PBEsol gives the monoclinic CdCu2GeSeTe3(010) surface (space group Cm, No. 8) (12.8 Å film) an ionization energy of 4.9 eV. r2SCAN gives neutral Co_Ti in cubic CoGaMnTi (space group F-43m, No. 216) (32-atom cell, from the pure elements) (remark: doubtful) a defect formation energy of 0.6 eV. SevenNet-0 (machine-learned potential) predicts that tetragonal Mo3Nb2Ta (space group P4/mmm, No. 123) has a bulk modulus of 229 GPa. PET-OMat-S (machine-learned potential) predicts that Zn_Al (next to 6 Al, 3 Cu and 3 W) in trigonal Al8Cu2MoW (space group P312, No. 149) (1 in 24) has a substitution energy of 0.5 eV.